DFT results

formula; functional; remark; ΔE of reaction with adsorbates at infinite separation [eV]
the reaction HCHO* → CH2* + O* on Co/Si-terminated CoSi(100); optB88-vdW//rev-vdW-DF2; not checked against measurements; -0.56